| formula | symmetry | system | functional | volume [Å³/atom] |
|---|---|---|---|---|
| Au<sub>3</sub>Zn<sub>2</sub>Al | Cmmm, No. 65 | at 5 gigapascals | r2SCAN | 15.2 |